Compound & Space group & System & Method & Result \\
\hline
Nb3S4 & P6_3/m, #176 & - & r²SCAN+SOC & density of states within about 0.4 eV of the Fermi level 0.421 states/eV per atom \\
SrNiSi2 & R-3m, #166 & In_Si, 1 in every 16 substituted & r2SCAN & density of states within about 0.4 eV of the Fermi level 0.374 states/eV per atom \\
Al8C3N4 & R-3m, #166 & Sb_Al (next to 3 C), 1 in every 24 substituted & r²SCAN+SOC & density of states within about 0.4 eV of the Fermi level 0.103 states/eV per atom \\
LaCrFeP2 & I-4m2 & - & r²SCAN+rVV10 & density of states within about 0.4 eV of the Fermi level 0.440 states/eV per atom; spin polarisation near the Fermi level -7.31 %; largest spin moment on one atom 1.965 μB \\
Zr4Bi3 & I-43d, #220 & - & rMS-RPBEl & density of states within about 0.4 eV of the Fermi level 0.775 states/eV per atom \\
Rh5Pt7 & C2/m & Al substituting for Pt (next to 6 Pt and 6 Rh), 1 in 21 & HSEsol & density of states within about 0.4 eV of the Fermi level 0.961 states/eV per atom \\
ordered Ba0.5Sr0.5MgSi & P4mm, #99 & Vac_Si^0 (site 2 of 2), supercell size: 24 atoms & r2SCAN & density of states within about 0.4 eV of the Fermi level 0.349 states/eV per atom \\
V5Se4 & I4/m, #87 & Zr_V (12-fold site), 1 in every 15 substituted & r2SCAN & density of states within about 0.4 eV of the Fermi level 0.705 states/eV per atom \\
Sn3Ge3Si & Cm, #8 & N_Ge (site 3 of 6), 8.33% N substitution & mBEEF & density of states within about 0.4 eV of the Fermi level 0.165 states/eV per atom \\
Ni2AuIn2 & P4/mbm, #127 & - & r²SCAN+rVV10 & density of states within about 0.4 eV of the Fermi level 0.483 states/eV per atom \\
MgSc3O & Pm-3m, #221 & Mg_Sc^0, supercell size: 40 atoms & OFR2 & density of states within about 0.4 eV of the Fermi level 0.679 states/eV per atom \\
rock-salt CdTe & Fm-3m & - & TM & density of states within about 0.4 eV of the Fermi level 0.460 states/eV per atom \\
Be2Hf & P6/mmm, #191 & N_i^0, supercell size: 36 atoms & HSE06 & density of states within about 0.4 eV of the Fermi level 0.369 states/eV per atom \\
IrCoPbO6 & P312, #149 & - & HSE06 & density of states within about 0.4 eV of the Fermi level 0.202 states/eV per atom \\
AuSn3Sb & P1, #1 & O_i^0, supercell size: 30 atoms & AM05 & density of states within about 0.4 eV of the Fermi level 0.432 states/eV per atom \\
ordered WGe0.2Si1.8 & I4mm, #107 & Ti_W (site 3 of 5), 10% Ti substitution & HSEsol & density of states within about 0.4 eV of the Fermi level 0.145 states/eV per atom \\
In3Te4 & R-3m & - & vdW-DF-C09 & density of states within about 0.4 eV of the Fermi level 0.262 states/eV per atom \\
Ag4Al7 & P1 & Mg substituting for Ag (site 2 of 4), 1 in 12 & HISS & density of states within about 0.4 eV of the Fermi level 0.251 states/eV per atom \\
Fe2Pt & Fd-3m, #227 & Co_Pt, 1 in every 8 substituted & PBEsol & density of states within about 0.4 eV of the Fermi level 0.896 states/eV per atom; spin polarisation near the Fermi level -1.45 %; net spin moment of the cell 39.81 μB; largest spin moment on one atom 2.238 μB \\
CaNiN & P42/mmc & - & PBEsol & density of states within about 0.4 eV of the Fermi level 0.469 states/eV per atom \\
La2Au6Al & P-3m1, #164 & H_i^0, supercell size: 27 atoms & PBEsol & density of states within about 0.4 eV of the Fermi level 0.453 states/eV per atom \\
Ta2Ge & I4/mcm, #140 & Sn_Ge, 25% Sn substitution & optB86b-vdW & density of states within about 0.4 eV of the Fermi level 0.628 states/eV per atom \\
IrSn2 & Fm-3m, #225 & Be_Sn, 12.5% Be substitution & r²SCAN+SOC & density of states within about 0.4 eV of the Fermi level 0.467 states/eV per atom \\
Ca2Zn4AlGe3 & P-4m2, #115 & Al_i^0, supercell size: 40 atoms & r²SCAN+SOC & density of states within about 0.4 eV of the Fermi level 0.197 states/eV per atom \\